First-principles data

La2Ru2GeSi in P4mm
functional: PBEsol
energy of formation: -0.75 eV per atom